Simulation summary

Crystal	Symmetry	Theory	Remark	Energy of formation [eV/atom]
tetragonal ScZrIn	I4mm	PBEsol	-	-0.32
monoclinic PtCu5	C2/m	LDA	doubtful: it includes the strain energy of another functional's geometry	-0.03
tetragonal PtNiSi	P4/nmm	r2SCAN+rVV10	-	-0.66
trigonal Ba2SH2	P-3m1	r2SCAN	-	-1.33
LaH2I	P-3m1	rVV10	-	-1.12
orthorhombic Rb2SSe2	Cmc21	r2SCAN	-	-0.94
tetragonal CaCu8As4	I4/m	PBEsol	-	-0.18
Sc6NiPt3Cu6	P-6	PET-OMat-S (machine-learned potential)	-	-0.56